DFT results

With HSE06 hybrid DFT, we obtain for Cl on O's site next to Ta on Zr's site in monoclinic ZrO2 [P21/c] (charge 0, spin 1, on the O site with 3 Zr at a mean 2.09 Å, about C1 symmetry) a net spin on all the Cl atoms of 0.06 electrons, a net spin on all the O atoms of 0.49 electrons, a net spin on all the Ta atoms of 1.21 electrons and a net spin on all the Zr atoms of 0.25 electrons.